Nb3PtC in #63
functional: r2SCAN meta-GGA
remark: metallic, and in good metals electrons carry most of the heat
B/G: 2.85
compressional wave velocity: 5.69 km/s
transverse wave speed cT: 2.78 km/s
Debye velocity: 3.12 km/s
T_Debye: 375 K
minimum phonon thermal conductivity: 1.0 W m⁻¹ K⁻¹

Y5AgSe8 in #216
functional: r2SCAN+rVV10
nearest-neighbour Ag–Se distance: 2.67 Å
nearest-neighbour Y–Se distance: 2.72 Å

La5GeS4 in #87
functional: r2SCAN+rVV10
Vzz(Ge): 2.60 ×10²¹ V/m²
EFG asymmetry (Ge): 0.00
modulus of the germanium nuclear quadrupole coupling e²Qq/h: 12.3 MHz
highest zero-field quadrupole resonance frequency of the Ge nuclei: 2.06 MHz
Vzz(S): -0.40 ×10²¹ V/m²
EFG asymmetry (S): 0.84

Hf2Ga3 in #83
functional: r2SCAN meta-GGA
density of states at the Fermi level: 0.45 per eV per atom

BaCaZn3 in Cmcm
functional: r2SCAN meta-GGA
dNN(Zn–Zn): 2.60 Å
nearest-neighbour Ca–Zn distance: 3.16 Å
nearest-neighbour Ba–Zn distance: 3.45 Å

LaMg6Ag4 in P-6m2
functional: r2SCAN meta-GGA
absorption cross section per unit volume of a small sphere in water from 400 to 700 nm: 22 μm²/μm³
absorption cross section per unit volume of a small sphere in water from 700 to 1350 nm: 3.5 μm²/μm³

YNi4Al8 in #139
functional: r2SCAN meta-GGA
ωp: 4.28 eV
Fermi velocity vF (rms): 5.44 ×10⁵ m/s
product of resistivity and mean free path: 15.9 ×10⁻¹⁶ Ω m²
min. plasma freq.: 3.96 eV
largest principal plasma frequency: 4.44 eV
product of resistivity and electron mean free path along the most favourable axis: 15.2 ×10⁻¹⁶ Ω m²

V2PTe2 in R-3m
functional: r2SCAN+rVV10
(ρλ)_max (worst transport axis): 210 ×10⁻¹⁶ Ω m²

TaRh2Te6 in C2/m
functional: r2SCAN+rVV10
average QTAIM atomic volume of Rh: 17.8 Å³
average QTAIM atomic volume of Ta: 16.1 Å³
average QTAIM atomic volume of Te: 29.2 Å³

RbBaTaO4 in #11
functional: r2SCAN+rVV10 shifted to the HSE06 gap
refractive index nb at 589 nm: 1.63
n(589 nm) at 5° from c: 1.64
RI at 589 nm (almost normal to the bc plane): 1.68

Ba3Ag2Al9 in #71
functional: r2SCAN meta-GGA
formation energy: -0.18 eV/atom

Li3Tb2TmSe6 in #12
functional: r2SCAN meta-GGA
electron effective mass: 0.44 m₀

ZrMoP in #62
functional: r2SCAN meta-GGA
reflectance at a wavelength of 450 nm: 50 %
reflectance at a wavelength of 550 nm: 52 %
reflectance at a wavelength of 633 nm: 47 %
reflectance at a wavelength of 650 nm: 47 %

C7H7IN2O3 in #2
functional: r2SCAN+rVV10
stiffness matrix element C11: 18.9 GPa
stiffness matrix element C12: 10.4 GPa
stiffness matrix element C13: 13.8 GPa
stiffness matrix element C22: 28.0 GPa
stiffness matrix element C23: 12.4 GPa
stiffness matrix element C33: 41.5 GPa

BaSr7MnTi7O24 in #160
functional: r2SCAN+U
electron effective mass: 1.70 m₀

V4CrMn5 in #123
functional: r2SCAN meta-GGA
formation energy: -0.18 eV/atom